Simulation summary

[LAK] Pt₃AgYb₄Sb₄ (P-43m) (remark: doubtful: it includes the strain energy of another functional's geometry): heat of formation = -0.99 eV per atom
[DFT-LDA] MgCa₂Te₃ (P-3m1): heat of formation = -1.46 eV per atom
[HSE06 hybrid DFT] NiPt₂Fe (P4/mmm): heat of formation = -0.50 eV per atom
[DFT (PBEsol)] Mo₂VTi₂ (R-3m): heat of formation = -0.08 eV per atom